Calculated properties

According to HSE06+rVV10 on r²SCAN+rVV10 geometries, single Na atom on suspended graphene with a one-ring pore (six C atoms removed) and N substituted at its 6 rim sites (remark: the same calculation in r2SCAN+rVV10 missed its lab check) has a maximum binding energy over all sites, relative to the free atom (positive = bound) of 4.37 eV and an energy at the global minimum site vs. adatom on the pristine sheet of -3.57 eV.